First-principles data

Calculations on the reaction Ti(CH3CH(CH3)O)4* + H* → Ti(CH3CH(CH3)O)3* + CH3CH(CH3)OH* on Si/Ti-terminated Ti5Si3(0001) with optB88-vdW//rev-vdW-DF2 (remark: this method puts whole depositions too far uphill; the program warned about an electronic state) yield a surface reaction energy ΔE, each adsorbate in its own cell of 1.44 eV.
With r2SCAN meta-GGA, we obtain for an O atom (bonded to 1 In, 1 Ga and 2 Zn at 1.90 to 2.22 Å) in amorphous indium gallium zinc oxide with an atomic ratio of In:Ga:Zn = 4:1:1 (defect-free, melt-quenched sample 6) (remark: such values missed their lab check; a learned potential made the glass; the sign means little, as η is near 1) an electric quadrupole coupling constant C_Q of the O-17 nucleus of -3.22 MHz and an electric-field-gradient (EFG) asymmetry η of 0.99.
With r2SCAN meta-GGA, we obtain for Zn2SnO4 (P4122) with Zr on 3.12% of the Zn sites (7.7×10²⁰ cm⁻³) (periodic array of neutral dopants, site beside 6 O, at the undoped r2SCAN lattice, site symmetry 2, no spin-orbit coupling) (remark: the same calculation in HSE06 missed its lab check; another form is close in energy, and other methods may prefer it) a calculated Δ(EC − EV) on doping for the host-like band edges of -0.029 eV.
With PBEsol (partly with r²SCAN force constants) + T-matrix and Boltzmann transport, we obtain for Co on Al's site in AlSb [F-43m] (charge -1, 3 unpaired electrons, no free-carrier scattering, 1e20 defects/cm³) (remark: the same calculation in r2SCAN missed its lab check on dopants that give free carriers; the defect's scattering is probably a little low; leaves out scattering by the defect's spin or reorientation) a phonon thermal conductivity at 200 K of 49.9 W/m-K, a phonon thermal conductivity at 400 K of 24.1 W/m-K and a phonon thermal conductivity at 600 K of 15.2 W/m-K.
Calculations on Ba on Hf's site next to interstitial Cu in monoclinic HfO2 [P21/c] (charge -1) with r2SCAN meta-GGA (remark: such values missed their lab check) yield a ΔEB(O 1s) w.r.t. perfect bulk (initial-state approx., 1 atom, 3.3 Å from defect center) of 0.43 eV, a ΔEB(O 1s) w.r.t. perfect bulk (initial-state approx., 1 atom, 3.5 Å from defect center) of -0.56 eV, a ΔEB(O 1s) w.r.t. perfect bulk (initial-state approx., 1 atom, 3.6 Å from defect center) of -0.18 eV, a ΔEB(O 1s) w.r.t. perfect bulk (initial-state approx., 1 atom, 3.8 Å from defect center) of -0.11 eV, a ΔEB(O 1s) w.r.t. perfect bulk (initial-state approx., 1 atom, 3.9 Å from defect center) of -0.62 eV and a ΔEB(O 1s) w.r.t. perfect bulk (initial-state approx., 1 atom, 4.3 Å from defect center) of -0.67 eV.
With BEEF-vdW on rescaled rev-vdW-DF2 geometries, we obtain for Mg in place of one Ni atom 0.1 Å below the Ni/Si-terminated NiSi(010) surface (axes b < a < c) (remark: the same calculation in rev-vdW-DF2 missed its lab check on pure metals; metastable, as a structure with a displaced host atom lies lower) a ΔE for host + Mg(s) → host with Mg replacing one Ni + Ni(s, ferromagnetic) of 0.19 eV and an energy change on moving the impurity to this site from an equivalent site 5.0 Å below the surface of -2.26 eV.
With PBE0-D3(BJ) on r²SCAN+rVV10 geometries, we obtain for the reaction Si-O + NH3 → Si-NH2 + H-O of one molecule with one Si-O bond in amorphous SiO2 of low density (at one 1.63 Å bond picked for a low transition state and for a low product, with the attacked Si bonded to 4 O, and the leaving O to 2 Si at an angle of 160° to the bond) (remark: the same calculation in r2SCAN+rVV10 missed its lab check on reaction energies; the glass is a bond-switching model) a ΔrE relative to the infinitely separated molecule and glass, negative if exoergic of -0.17 eV.
With r2SCAN meta-GGA, we obtain for a H interstitial complexed with an O interstitial in hexagonal La₂O₃ [P3̄m1, #164] (charge -1, at a 6-fold site of O, C2h symmetry, local vibrational mode: the 2nd highest of 5, an asymmetric O-H-O stretch) (remark: the structure may be metastable in r2SCAN) a H→D isotope shift of the defect's harmonic vibrational frequency of -345.3 cm⁻¹ and a ν(H)/ν(D) (harmonic, H → D at the defect) of 1.378.
With HSE06 ΔSCF on r²SCAN geometries, we obtain for an O atom (of a hydroxyl; neighbours Zn at 1.94 Å (which has 4 O), Zn at 2.07 Å (4 O), In at 2.30 Å (6 O); H at 0.985 Å; 0.99 Å from the defect) at an O vacancy holding two H (charge +2; as one H on metal and a hydroxyl; the missing O was bonded to 2 In and 2 Zn; nearest metals Zn at 1.9 Å, In at 2.2 Å, In at 2.5 Å, Zn at 2.6 Å and Ga at 3.3 Å) in amorphous indium gallium zinc oxide with an atomic ratio of In:Ga:Zn = 1:1:2 (remark: a learned potential made the glass; without the cell's charged background, about 0.2 eV higher per unit of positive charge) an oxygen 1s core-level binding energy minus its mean value in the film without defects of 1.72 eV.
With PBEsol on HSE06 geometries, we obtain for a C-on-O substitution complexed with a Sc-on-Zr substitution in monoclinic ZrO₂ (charge +1, spin 1, on the O site with 3 Zr at a mean 2.09 Å, about C1 symmetry, nucleus: O with 3 Zr at 2.04 to 2.13 Å, 2.74 Å from the atom with the most spin) a Fermi contact hyperfine coupling a_iso of ¹⁷O of -6.99 MHz, a ¹⁷O anisotropic HFCC A_aniso (A∥ = A_iso + 2A_aniso) of -3.62 MHz, a CQ(¹⁷O) of -0.48 MHz and a net spin within the atom's Voronoi cell of 0.052 electrons.
Calculations on the reaction Ru(acac)2(CO)2* + H* → Ru(acac)(CO)2* + Hacac* on Ru(10-15) (Hacac: acetylacetone (enol), acac: acetylacetonate) with RPBE//rev-vdW-DF2 (remark: this method puts whole depositions too far uphill) yield a surface reaction energy ΔE, each adsorbate in its own cell of -1.82 eV.
Calculations on the entrance-channel complex of the protolysis AlF₃(g) + CH₃C(O)OH(g) → Al(CH₃C(O)O)F₂(g) + HF(g) (2S+1 = 1) with ωB97X-D3(BJ) yield a ΔS with respect to the free reactants at 298 K and 1 bar of -163.9 J/(mol K) and a net Hirshfeld charge on the first reactant moiety of -0.27 e.